Computed values

(010)-oriented Bi2Ge2O7 surface (C2/m, No. 12), terminated by Bi over 2 O, from the bulk band edges by r²SCAN → IP 5.60 eV
InAlN2 (I-42d), (110) surface, ending in N over InAl, from the bulk band edges by r²SCAN → IP 5.83 eV
Cu2AlBS4 (I-4), (110) surface, ending in S over CuAl, from the bulk band edges by HSE06 → IP 6.25 eV
Ba2CaMoO6 (Fm-3m), (111) surface, ending in half a plane of Ca over Ba, from the bulk band edges by HSE06 → IP 3.93 eV
(100)-oriented BLa6N3O6 surface (Cmcm, No. 63), terminated by BLa6N3O6 over BLa6N3O6, from the bulk band edges by r²SCAN → IP 3.15 eV
(010)-oriented orthorhombic perovskite potassium cadmium trifluoride surface, terminated by KF over F, from the bulk band edges by HSE06 → IP 7.29 eV
sodium lithium carbonate (NaLiCO3) (P1, No. 1), (011) surface, terminated by Na over O, from the bulk band edges by r²SCAN → IP 5.07 eV
(0001)-oriented MoS8W3 surface (P-6m2, No. 187), terminated by S over Mo, from the bulk band edges by HSE06 → IP 5.53 eV